| formula | case | theory | remark | result |
|---|---|---|---|---|
| a-SiO$_{2}$ (4.1 OH/nm²) | reaction O-H* + Ru(EtCp)2 → O-Ru(EtCp)* + EtCpH (Ru(EtCp)2 = bis(ethylcyclopentadienyl)ruthenium) at a full inhibitor layer of (tert-butyl)(dimethylamino)dimethylsilane (bound by SiMe2(tBu)(NMe2) + H* → SiC6H15* + C2H7N; 2.1 per nm²), less one molecule per cell,, 1.45 nm² periodic slab, gas held at 10 Pa | transition-state theory on ωB97M-V//r2SCAN+rVV10 | not checked against measurements; a higher saddle may lie on the way; an unconfirmed saddle; one patch of a glass that a learned potential made; the slab has a lower form; with estimated vibrations | log10 of the site-normalised net rate (s⁻¹) at 150 °C, parallel reactions not considered -23.4; log10 of the site-normalised net rate (s⁻¹) at 250 °C, parallel reactions not considered -19.6; log10 of the site-normalised net rate (s⁻¹) at 350 °C, parallel reactions not considered -17.0 |
| clean W(110) surface | reaction Hf(MeCp)2Me2 → Hf(MeCp)Me2* + MeCp* (Hf(MeCp)2Me2 = dimethylbis(methylcyclopentadienyl)hafnium) at a full inhibitor layer of bis(dimethylamino)dimethylsilane (bound by SiMe2(NMe2)2 → SiC4H12N* + C2H6N*; 1.3 per nm²), 1.48 nm² periodic slab, gas held at 10 Pa | transition-state theory on rev-vdW-DF2//r2SCAN+rVV10 | not checked against measurements; from a constrained structure, not a true saddle; the final products' energy is unknown; the inhibitors move aside, over an unknown barrier; with estimated vibrations | log10 of the site-normalised net rate (s⁻¹) at 150 °C, parallel reactions not considered -50.7; log10 of the site-normalised net rate (s⁻¹) at 250 °C, parallel reactions not considered -41.6; log10 of the site-normalised net rate (s⁻¹) at 350 °C, parallel reactions not considered -35.4 |
| a-HfO$_{2}$ (6.7 OH/nm²) | reaction O-H* + GaMe3 → O-GaMe2* + CH4 (GaMe3 = trimethylgallium) at a full inhibitor layer of butanethiol (bound by BuSH + OH* → C4H9S* + H2O; 3.3 per nm²), less one molecule per cell,, 1.19 nm² periodic slab, gas held at 10 Pa | transition-state theory on rev-vdW-DF2//r2SCAN+rVV10 | not checked against measurements; one patch of a glass that a learned potential made; with estimated vibrations | log10 of the site-normalised net rate (s⁻¹) at 150 °C, parallel reactions not considered -2.3; log10 of the site-normalised net rate (s⁻¹) at 250 °C, parallel reactions not considered -2.3; log10 of the site-normalised net rate (s⁻¹) at 350 °C, parallel reactions not considered -2.2 |
| clean Mo(110) surface | reaction Ru(cymene)(chd) → C16H21Ru* + H* (by C-H scission; Ru(cymene)(chd) = (1,3-cyclohexadiene)(p-cymene)ruthenium), 1.12 nm² periodic slab, gas held at 10 Pa | transition-state theory on r2SCAN+rVV10 | this method missed its lab check on sticking probabilities; assumes that the H is carried off; crowded by its periodic images; the adsorbed molecule has a nearly broken bond | log10 of the site-normalised net rate (s⁻¹) at 150 °C, parallel reactions not considered -6.9; log10 of the site-normalised net rate (s⁻¹) at 250 °C, parallel reactions not considered -3.1; log10 of the site-normalised net rate (s⁻¹) at 350 °C, parallel reactions not considered -0.6; log10 of the site-normalised net rate (s⁻¹) at 450 °C, parallel reactions not considered 1.3 |
| pristine (100) surface of TiN | reaction Mo(CO)6 → Mo(CO)5* + CO* at a full inhibitor layer of benzotriazole (bound by benzotriazole → C6H4N3* + ½ H2; 5.0 per nm²), less one molecule per cell,, 1.78 nm² periodic slab, gas held at 10 Pa | transition-state theory on optB88-vdW//r2SCAN+rVV10 | not checked against measurements; a higher saddle may lie on the way; a structure isn't fully relaxed; with estimated vibrations | log10 of the site-normalised net rate (s⁻¹) at 150 °C, parallel reactions not considered -39.1; log10 of the site-normalised net rate (s⁻¹) at 250 °C, parallel reactions not considered -32.0; log10 of the site-normalised net rate (s⁻¹) at 350 °C, parallel reactions not considered -27.9 |
| bare Ru(0001) | reaction Ru(tmm)(CO)3 → Ru(tmm)(CO)3* (between the inhibitors; Ru(tmm)(CO)3 = tricarbonyl(trimethylenemethane)ruthenium) at a full inhibitor layer of (dimethylamino)dimethyl(octyl)silane (bound by SiMe2(nOct)(NMe2) → SiC12H28N* + ½ H2; 1.9 per nm²), 1.57 nm² cell, gas at 10 Pa | transition-state theory on r2SCAN+rVV10 | not checked against measurements; from a constrained structure, not a true saddle; the top may be a constrained point on the way into the layer; with estimated vibrations | log10 of the site-normalised net rate (s⁻¹) at 150 °C, parallel reactions not considered 2.1; log10 of the site-normalised net rate (s⁻¹) at 250 °C, parallel reactions not considered 1.4; log10 of the site-normalised net rate (s⁻¹) at 350 °C, parallel reactions not considered 1.0 |
| bare Cu(111) | reaction C12H28NSi* + H2O → SiMe2(nOct)(NMe2) + OH* at a full inhibitor layer of (dimethylamino)dimethyl(octyl)silane (bound by SiMe2(nOct)(NMe2) → SiC12H28N* + ½ H2; 1.3 per nm²), 1.48 nm² cell, gas at 10 Pa | transition-state theory on r2SCAN+rVV10 | this method missed its lab check on layers' densities and losses; crowded by its periodic images | log10 of the site-normalised net rate (s⁻¹) at 150 °C, parallel reactions not considered -5.6; log10 of the site-normalised net rate (s⁻¹) at 250 °C, parallel reactions not considered -4.3; log10 of the site-normalised net rate (s⁻¹) at 350 °C, parallel reactions not considered -3.4; log10 of the site-normalised net rate (s⁻¹) at 450 °C, parallel reactions not considered -2.7 |
| a-Si$_{3}$N$_{4}$ with 4.3 NH$_{2}$/nm² and 4.3 NH/nm² | reaction Mo(CO)6 → Mo(CO)5* + CO at a full inhibitor layer of octylphosphonic acid (bound by OctPO3H2 + NH2* → PC8H18O3* + NH3; 4.3 per nm²), 1.16 nm² periodic slab, gas held at 10 Pa | transition-state theory on optB88-vdW//r2SCAN+rVV10 | not checked against measurements; from a constrained structure, not a true saddle; its edge-sharing tetrahedra may be unusually reactive; one patch of a glass that a learned potential made; other bonds change too; the final products' energy is unknown; the slab has a lower form; with estimated vibrations | log10 of the site-normalised net rate (s⁻¹) at 150 °C, parallel reactions not considered -99.6; log10 of the site-normalised net rate (s⁻¹) at 250 °C, parallel reactions not considered -80.6; log10 of the site-normalised net rate (s⁻¹) at 350 °C, parallel reactions not considered -67.7 |
| Si$_{0.5}$Ge$_{0.5}$(100)-(2×1) with the dangling bond of each dimer atom saturated by one H | reaction Ge-H* + SiH3Cl → Ge-SiH3* + HCl, 1.22 nm² periodic slab, gas held at 10 Pa | transition-state theory on ωB97M-V//r2SCAN+rVV10 | r2SCAN+rVV10 missed its lab check on sticking probabilities; one random arrangement of the alloy; with estimated vibrations | log10 of the site-normalised net rate (s⁻¹) at 150 °C, parallel reactions not considered -17.5; log10 of the site-normalised net rate (s⁻¹) at 250 °C, parallel reactions not considered -13.8; log10 of the site-normalised net rate (s⁻¹) at 350 °C, parallel reactions not considered -11.3; log10 of the site-normalised net rate (s⁻¹) at 450 °C, parallel reactions not considered -9.4 |